Simulation summary

Calculations on gaseous SnH3(OtBu) with PBE0-D3(BJ) yield a minimum Sn-H distance from the central atom to a ligand of 1.702 Å, a longest center-to-ligand Sn-H distance of 1.712 Å, a central-atom-to-ligand Sn-O distance of 1.969 Å, a q(Sn) of the central atom, IAO of 0.93 e and a net atomic charge of the central tin atom by Bader partitioning of 1.68 e.